Computed values

Ac4Cu3AgO4SeS3 (Cm) by HSE06 => excess enthalpy over a mechanical mixture of I4mm Ac4Cu4O4SeS3 and I4mm Ac4Ag4O4SeS3 9.436 meV atom⁻¹
monoclinic Ge1 N4 Si2 (P2_1/m), neutral N monovacancy (site 2 of 4), 28-atom cell, from the pure elements by PBEsol => E_form 3.6 eV